{"formula": "SrSiO3", "sg": "R-3m", "xc": "r2SCAN", "remark": "doubtful: two programs disagree under PBEsol", "hole effective mass (harmonic mean over directions) [mₑ]": 1.380}
{"formula": "CsInBr2", "sg": "C2/c, No. 15", "xc": "LAK", "hole effective mass (harmonic mean over directions) [mₑ]": 0.785}